First-principles data

According to r2SCAN+SOC, the (11-20) face of RhSn (P6₃/mmc, hexagonal) (7.8 Å thick film) (remark: doubtful: it includes the strain energy of another functional's geometry) has a surface energy γ of 1.43 J/m^2.
At the SCAN+rVV10 level, the (11-20) face of KN₃ (R-3m, rhombohedral) (8.3 Å thick film) (remark: doubtful: it includes the strain energy of another functional's geometry) shows a surface energy γ of 0.22 J/m^2.
According to rSCAN, the (001) face of Al₂Os (I4/mmm, tetragonal) (4.1 Å thick film) has a surface energy γ of 2.07 J/m^2.
According to LDA, the (110) face of AuCu₄ (I4/mmm, tetragonal) (3.8 Å thick film) (remark: doubtful: it includes the strain energy of another functional's geometry) has a surface energy γ of 1.77 J/m^2. When Cu0.8Au0.2 (alloy) is measured, the mean surface energy is 1.16 J/m² (1123 K).
According to LDA, the (110) face of O₃SrTc (C2/m, monoclinic) (10.4 Å thick film) (remark: doubtful: it includes the strain energy of another functional's geometry) has a surface energy γ of 0.90 J/m^2.
At the SCAN+rVV10 level, the (100) face of NbPdTa (P4/nmm, tetragonal) (4.9 Å thick film) (remark: doubtful: it includes the strain energy of another functional's geometry) shows a surface energy γ of 2.83 J/m^2.
According to r2SCAN+D3(BJ), the (100) face of CuMg₄Zn (I422, tetragonal) (13.1 Å thick film) has a surface energy γ of 1.26 J/m^2.
According to r2SCAN+D3(BJ), the (10-10) face of Al₅N₆Sc (P31m, trigonal) (4.8 Å thick film) has a surface energy γ of 2.71 J/m^2.
According to GGA-PBEsol, the (100) face of Au₂Cu₂SbSn (I4mm, tetragonal) (4.2 Å thick film) has a surface energy γ of 0.84 J/m^2.
According to GGA-PBEsol, the (11-20) face of Au₂Ge₂MgSr (P-3m1, trigonal) (11.1 Å thick film) has a surface energy γ of 0.94 J/m^2.
According to GGA-PBEsol, the (110) surface of InGa2As3 (C2221) (5.5 Å film) has a surface energy γ of 0.70 J/m^2.
According to r2SCAN+SOC, the (100) face of BaNa₂Se₄Si (I-42m, tetragonal) (11.1 Å thick film) (remark: doubtful: it includes the strain energy of another functional's geometry) has a surface energy γ of 0.35 J/m^2.
At the HISS level, the (10-11) surface of Nb6Ni7 (R-3m) (12.4 Å film) (remark: doubtful: it includes the strain energy of another functional's geometry) shows a surface energy γ of 2.73 J/m^2.
According to HSE, the (100) face of ordered Cd₀.₅Zn₀.₅O (Pna2₁, orthorhombic) (11.8 Å thick film) has a surface energy γ of 0.85 J/m^2.
According to HSE, the (110) face of HfScZn₂ (P4/mmm, tetragonal) (6.9 Å thick film) (remark: doubtful: it includes the strain energy of another functional's geometry) has a surface energy γ of 1.66 J/m^2.
According to r2SCAN+rVV10, the (100) face of BaCaPt (P4/nmm, tetragonal) (4.7 Å thick film) has a surface energy γ of 0.40 J/m^2.
According to vdW-DF3-opt1, the (001) face of AuCu₈Ni₂ (C2/m, monoclinic) (11.0 Å thick film) (remark: doubtful: it includes the strain energy of another functional's geometry) has a surface energy γ of 2.35 J/m^2.
According to GGA-PBEsol, the (10-11) face of Al₂Cu₃Pd₄ (P-3m1, trigonal) (9.9 Å thick film) has a surface energy γ of 2.11 J/m^2.
At the r²SCAN level, the (11-20) face of N₄Nb₂WZr (P3m1, trigonal) (5.9 Å thick film) shows a surface energy γ of 2.31 J/m^2.
According to r²SCAN, the (110) surface of VNi2Al (Fm-3m) (4.1 Å film) has a surface energy γ of 2.04 J/m^2.
At the r2SCAN+SOC level, the (101) face of Ag₂CdI₄ (I-42m, tetragonal) (22.7 Å thick film) (remark: doubtful: it includes the strain energy of another functional's geometry) shows a surface energy γ of 0.10 J/m^2.
At the r²SCAN level, the (100) face of ordered AlP₀.₆Sb₀.₄ (Imm2, orthorhombic) (8.1 Å thick film) shows a surface energy γ of 0.77 J/m^2.
At the GGA-PBEsol level, the (11-20) face of BrSbSr₂ (R-3m, rhombohedral) (11.9 Å thick film) shows a surface energy γ of 0.59 J/m^2.
At the r²SCAN level, the (100) surface of Ta2MoSi2 (P4/mbm) (9.8 Å film) shows a surface energy γ of 2.53 J/m^2.